Simulation summary

At the DFT-r2SCAN level, orthorhombic Ho₂PSe (No. 59) (remark: 4f levels left out) shows a theoretical band gap of 0.0 eV.